First-principles data

With PET-OMat-S (machine-learned potential), we obtain for Ni$_{2}$AlAs (space group Pmc2$_{1}$) ((010)-plane biaxial strain: -3%, cell clamped out of plane) an energy relative to the unstrained cell of 26.78 meV/atom and a mean in-plane stress, positive in tension of -11.40 GPa.

With DFT-PBEsol, we obtain for an atomically thin sheet of TiTe$_{2}$ a density of states within about 0.4 eV of the Fermi level of 0.499 states/eV per atom.

With r2SCAN+SOC, we obtain for an atomically thin sheet of MoReS$_{4}$ a work function of 4.53 eV.

With mBJ, we obtain for LuBiAl$_{2}$O$_{6}$ (space group R3) (biaxial ε$_{∥}$ = +1.2%, (0001) plane) a hole mass (harmonic mean over directions) of 1.708 m_e.

Calculations on PtFe$_{3}$ (space group P4/mmm) (at the lattice parameters of MnFe$_{3}$) with rSCAN yield a net moment of 2.16 μB/atom. When unstrained PtFe3 (Cu3Au (L1_2) type, ordered, Pm-3m) is measured, the saturation moment per atom is 2.2 μB (extrapolated to 0 K, magnetization).

Calculations on Fe7Co5Ni2 (space group P2/m) (-1% biaxial strain in the (001) plane) with DFT-PBEsol yield a density of states within about 0.4 eV of the Fermi level of 1.008 states/eV per atom, a spin polarisation near the Fermi level of -69.47 %, a largest spin moment on one atom of 2.688 μB, an energy relative to the unstrained cell of 1.879 meV/atom and a mean in-plane stress, positive in tension of -2.444 GPa.

Calculations on ordered CaSe$_{0.5}$Te$_{0.5}$ (space group R$\bar{3}$m) (biaxial ε$_{∥}$ = -3%, (10$\bar{1}$0) plane) with PET-OMAD-S (machine-learned potential) yield a volume of 27.0 Å³/atom.

Calculations on HfMoP$_{2}$ (space group Imm2) (ε_[100] = -3.6%, uniaxial) with optB88-vdW (remark: doubtful: it includes the strain energy of another functional's geometry) yield an energy relative to the unstrained cell of 17.28 meV/atom.